At the HSE06 on r2SCAN+rVV10 geometries level, tetragonal (P42/nmc) HfO2 with uncompensated vacancies on 4.69% of the O sites (stress-free, Hf32O61 cell) (remark: not checked against measurements) shows a highest filled level relative to the polar Pca21 phase's (aligned at the anions) of 0.12 eV and a lowest empty level relative to the polar Pca21 phase's (aligned at the anions) of 0.37 eV.
At the HSE06 on r2SCAN+rVV10 geometries level, monoclinic (P21/c) HfO2 with Mn on 9.38% of the cation sites and compensating vacancies on 4.69% of the O sites (stress-free, one quasi-random Hf29Mn3O61 cell) (remark: not checked against measurements; the polar phase is strongly distorted) shows a highest filled level relative to the polar Pca21 phase's (aligned at the anions) of 0.00 eV and a lowest empty level relative to the polar Pca21 phase's (aligned at the anions) of -0.52 eV.
According to HSE06 on r2SCAN+rVV10 geometries, m-phase ZrO2 (P21/c) containing scandium at 3.12% and tantalum at 3.12% of all cations (relaxed lattice parameters and positions (zero stress), one Zr30ScTaO64 SQS, no configurational averaging) (remark: not checked against measurements) has a highest filled level relative to the polar Pca21 phase's (aligned at the anions) of 0.01 eV and a lowest empty level relative to the polar Pca21 phase's (aligned at the anions) of -0.14 eV.
At the HSE06 on r2SCAN+rVV10 geometries level, Y-doped m-ZrO2 (P21/c), 18.8 cat% Y, with 4.69% compensating O vacancies (relaxed lattice parameters and positions (zero stress), one Zr26Y6O61 SQS, no configurational averaging) (remark: not checked against measurements; the polar phase is strongly distorted; a more distorted form of the stress-free polar phase is lower) shows a highest filled level relative to the polar Pca21 phase's (aligned at the anions) of -0.08 eV and a lowest empty level relative to the polar Pca21 phase's (aligned at the anions) of 0.02 eV.
According to HSE06 on r2SCAN+rVV10 geometries, ZrO2:Ge (antipolar Pbca, 6.25% of cation sites, adjacent cation planes ⊥ polar-phase b filled sequentially) (Zr30Ge2O64 supercell, zero stress) (remark: not checked against measurements) has a highest filled level relative to the polar Pca21 phase's (aligned at the anions) of -0.02 eV and a lowest empty level relative to the polar Pca21 phase's (aligned at the anions) of -0.33 eV.
According to HSE06 on r2SCAN+rVV10 geometries, m-phase Hf0.5Zr0.5O2 (P21/c) containing gallium at 12.5% and tantalum at 12.5% of all cations (relaxed lattice parameters and positions (zero stress), one Hf12Zr12Ga4Ta4O64 SQS, no configurational averaging) (remark: not checked against measurements) has a highest filled level relative to the polar Pca21 phase's (aligned at the anions) of 0.00 eV and a lowest empty level relative to the polar Pca21 phase's (aligned at the anions) of -0.27 eV.
At the HSE06 on r2SCAN+rVV10 geometries level, monoclinic (P21/c) HfO2 with V on 6.25% of the cation sites and N on 3.12% of the anion sites (stress-free, one quasi-random Hf30V2O62N2 cell) (remark: not checked against measurements) shows a highest filled level relative to the polar Pca21 phase's (aligned at the anions) of -0.05 eV and a lowest empty level relative to the polar Pca21 phase's (aligned at the anions) of 0.13 eV.
According to HSE06 on r2SCAN+rVV10 geometries, non-polar orthorhombic (Pbcn) HfO2 with Te on 3.12% of the cation sites (stress-free, one quasi-random Hf31TeO64 cell) (remark: not checked against measurements) has a highest filled level relative to the polar Pca21 phase's (aligned at the anions) of 0.29 eV and a lowest empty level relative to the polar Pca21 phase's (aligned at the anions) of 0.09 eV.